r2SCAN with HSE06 band edges run on X1 phase Y₂SiO₅, Cl_O, site 4e at 0.11 0.12 0.94, in the growth that favours it most (remark: further charges may be stable) finished: E_form at the VBM (q = +1) = -1.93 eV, E_form at the VBM (q = 0) = 3.60 eV, E_form at the VBM (q = -1) = 9.48 eV
r2SCAN with HSE06 band edges run on CuSi2P3 in Cc, interstitial Si, in the growth that favours it most (remark: further charges may be stable) finished: E_form at the VBM (q = +2) = 2.63 eV, E_form at the VBM (q = +1) = 3.32 eV, E_form at the VBM (q = 0) = 4.09 eV
r2SCAN with HSE06 band edges run on orthorhombic Cu₃AsS₄, Cuᵢ, in the growth that favours it most finished: E_form at the VBM (q = +1) = 1.13 eV, E_form at the VBM (q = 0) = 1.80 eV, E_form at the VBM (q = -1) = 2.57 eV
r2SCAN with HSE06 band edges run on monoclinic Cs₃Y(PO₄)₂ in No. 4, Cl_O, site 2a at 0.43 0.32 0.99, in the growth that favours it most finished: E_form at the VBM (q = +1) = -1.35 eV, E_form at the VBM (q = 0) = 2.75 eV, E_form at the VBM (q = -1) = 6.36 eV